{"compound": "IrIn15Sb16", "space_group": "I-4m2", "method": "r2SCAN+rVV10", "average volume per atom [Å3/atom]": 34}